Simulation summary

| Compound | Space group | System | Functional | Electronic density of states near the Fermi level (within about 0.4 eV) [states/eV per atom] |
|---|---|---|---|---|
| trigonal AsBi$_{2}$Zr$_{6}$ | P31m, trigonal | point defect $\mathrm{Sb_{Bi}}$, substitution level 1/6 | OFR2 | 0.832 |